r²SCAN gives ordered Ba0.5Sr0.5As (space group P-6m2, No. 187) a ρ of 4.585 g/cc, a mean nearest-neighbour distance of 2.936 Å, a unit-cell edge length a of 4.962 Å, a c lattice constant of 6.366 Å and a mean bond length between the Sr site and its 6 nearest neighbours of 3.143 Å.
GGA-PBEsol predicts that manganese hafnium fluoride (MnHfF6) (space group R-3, No. 148) has a bulk modulus B_0 of 16 GPa.
HSE06 gives intermetallic WPt5 (space group P-62m, No. 189) a wavenumber of the lowest-lying optical phonon at the Brillouin zone centre (negative if imaginary) of 70.22 cm^-1.
r²SCAN+SOC predicts that intermetallic V2WRu (space group Fm-3m, No. 225) (P = 3 GPa) has a volume of 13.7 Å3/atom.
mBEEF gives K2CdSnS4 (space group I-4) a m_e* of 0.45 m_e.
PET-OMAD-S+D3(BJ) (machine-learned potential) gives beryllium zinc telluride (BeZnTe2) (space group P-4m2, No. 115) a direction-averaged lattice contribution to the thermal conductivity at room temperature of 23.44 W m⁻¹ K⁻¹, a phonon thermal conductivity perpendicular to the c-axis at room temperature of 25.02 W m⁻¹ K⁻¹, a κ_ph ∥ c at room temperature of 20.28 W m⁻¹ K⁻¹ and a lattice thermal conductivity (κ_xx + κ_yy + κ_zz)/3 at room temperature with one isotope per element of 25.18 W m⁻¹ K⁻¹.
r²SCAN+SOC gives Sc6IrRuPt4 (space group C2/m) (remark: doubtful: it includes the strain energy of another functional's geometry) a formation energy of -1.16 eV per atom.
rVV10 predicts that SnSe (space group Fmm2) (at 1 GPa) has a density of states within about 0.2 eV of the Fermi energy of 0.107 states/eV per atom.
GGA-PBEsol gives calcium magnesium nitride (Ca2MgN2) (space group Cc, No. 9) a computed band gap of 0.93 eV.
GGA-PBEsol predicts that Zr2MnRh (space group P4/mmm) (remark: doubtful: it relaxed to a cell whose proportions differ from the given one's by over 8%) has a density of states within about 0.4 eV of the Fermi energy of 0.503 states/eV per atom.
r²SCAN predicts that intermetallic V3Ni2 (space group I4/mmm, No. 139) (-1% [001] uniaxial strain) has a computed band gap of 0.00 eV.
HSE06+D3(BJ) gives Hf2Sn3S10 (space group P-3m1) (+1.8% shear strain between [11-20] and [0001]) a computed direct band gap of 2.483 eV.
GGA-PBEsol predicts that intermetallic MgTiAuZn (space group F-43m, No. 216) (using the MgZrAuZn cell parameters) has a density of states within about 0.2 eV of the Fermi energy of 0.583 states/eV per atom and a Fermi velocity averaged over the Fermi surface of 3.692 10⁵ m/s.
GGA-PBEsol predicts that AgCu2PS4 (space group Pmn21, No. 31) has a wavenumber of the lowest-lying optical phonon at the Brillouin zone centre (negative if imaginary) of 40.75 cm^-1.
LDA (VWN) predicts that tantalum molybdenum tungsten carbide (Ta2MoWC2) (space group P3m1, No. 156) has a density of states within about 0.2 eV of the Fermi energy of 0.383 states/eV per atom.
r²SCAN+D3(BJ) predicts that ordered AuBr0.5I0.5 (space group P42cm, No. 101) has a volume of 29.9 Å3/atom.
LDA predicts that rubidium silver yttrium chloride (RbAg2YCl6) (space group R-3, No. 148) (remark: without LO-TO splitting) has a top zone-centre optical mode of 261 cm^-1.
r²SCAN gives Cd3PBr2Cl (space group Pm, No. 6) an isotropic aggregate V_S of 1.239 km/s and a Debye temperature derived from elastic moduli of 129.2 K.
HSE06 gives intermetallic TiRu6Rh (space group Fm-3m, No. 225) a density of states within about 0.2 eV of the Fermi energy of 0.888 states/eV per atom.
GGA-PBEsol gives Ti3RePd2 (space group P4/mmm) (on the lattice of Ti3ReNi2) a density of states within about 0.2 eV of the Fermi energy of 0.949 states/eV per atom.
LDA gives ordered InTe0.5S0.5 (space group Pmn21, No. 31) (+2.4% [001] uniaxial strain) (remark: doubtful: the k-points may have missed a band edge, or a crossing of bands) a computed band gap of 0.30 eV.
M06-HF gives Cu2ZnSnS2Se2 (space group Fmm2, No. 42) a computed band gap of 6.33 eV.
GGA-PBEsol gives ordered Ge0.6Si0.4 (space group R-3m, No. 166) ((0001) in-plane biaxial strain of +3%) a wavenumber of the lowest-lying optical phonon at the Brillouin zone centre (negative if imaginary) of 50.95 cm^-1.
PBEsol+SOC predicts that sodium cadmium phosphide (NaCdP) (space group P4/nmm, No. 129) has a computed band gap of 0.19 eV.